DFT results

TiNiSi4(11-20) surface (space group R-3m), slab thickness = 3.6 Å / vdW-DF-cx (remark: doubtful: it includes the strain energy of another functional's geometry) / surface energy 1.8 J/m²
hexagonal diamond tin(0001) surface (space group P6_3/mmc), 7.6 Å layer with hydrogen surface passivation / r2SCAN+SOC / electron affinity 4.3 eV